Computed values

Crystal; Space group; Method; Result
GaAlIn₄F₁₂; C2/m; PET-MAD-S 1.6 (machine-learned potential); bulk modulus B0 62 GPa
Cs2SrMnBr6; P-3m1; DD-r²SCANH; "theoretical largest energy gap near the Fermi level 6.204 eV; theoretical HOMO-LUMO gap 6.204 eV; maximum site-projected spin moment 4.723 μB"